Calculated properties

ZnCdTe2 (I-42d)
functional: GGA-PBE
unit cell dimension a: 6.413 Å
unit cell dimension c: 12.71 Å
mass density: 5.500 g cm⁻³
⟨d_NN⟩: 2.728 Å
average distance from Zn to its 4 nearest neighbors: 2.683 Å

Th4AsP3 (Im-3m), silicon substituting for arsenic (Si_As), site fraction 1/4
functional: r²SCAN
unit cell dimension a: 7.161 Å
mean distance between the dopant and its 8 nearest neighbours: 3.072 Å
per-atom volume change ΔV/V_0: -0.042 %

Ga2AlInO6 (R3)
functional: GGA-PBE
unit cell dimension a: 5.132 Å
unit cell dimension c: 13.82 Å

Li6SbBi (R-3m), biaxially strained by -0.5% in the (0001) plane ({111} in cubic notation)
functional: GGA-PBEsol
unit cell dimension a: 4.621 Å
unit cell dimension c: 22.75 Å

CsCl-type CsBr, selenium substituting for bromine (Se_Br), site fraction 1/16
functional: GGA-PBEsol
unit cell dimension a: 4.249 Å
mean distance between the dopant and its 8 nearest neighbours: 3.690 Å
per-atom volume change ΔV/V_0: 0.127 %

MnCdSe2 (Cm)
functional: r²SCAN
unit cell dimension a: 7.313 Å
lattice parameter b: 4.256 Å
unit cell dimension c: 7.342 Å

cubic perovskite CdCsF3, rubidium substituting for cesium (Rb_Cs), site fraction 1/8
functional: GGA-PBE
unit cell dimension a: 4.551 Å
mean distance between the dopant and its 12 nearest neighbours: 3.185 Å
per-atom volume change ΔV/V_0: -0.502 %

Ge3Sn3N8 (P-6)
functional: GGA-PBE
unit cell dimension a: 8.512 Å
unit cell dimension c: 3.278 Å
mass density: 5.538 g cm⁻³
⟨d_NN⟩: 1.914 Å
average distance from N to its 3 nearest neighbors: 1.963 Å

SnGeO4 (P-421m), silver substituting for tin (Ag_Sn), site fraction 1/4
functional: r²SCAN
unit cell dimension a: 4.578 Å
unit cell dimension c: 6.120 Å
mean distance between the dopant and its 6 nearest neighbours: 2.070 Å
per-atom volume change ΔV/V_0: -0.157 %

V2Nb2CN3 (Imm2)
functional: r²SCAN
unit cell dimension a: 2.887 Å
lattice parameter b: 11.03 Å
unit cell dimension c: 4.968 Å

PtSnS2Se2 (P3m1)
functional: r²SCAN+D3(BJ)
unit cell dimension a: 3.681 Å
unit cell dimension c: 11.49 Å

In2Mg2Ba4Si3Ge (Fmm2)
functional: GGA-PBEsol
unit cell dimension a: 9.142 Å
lattice parameter b: 9.878 Å
unit cell dimension c: 15.83 Å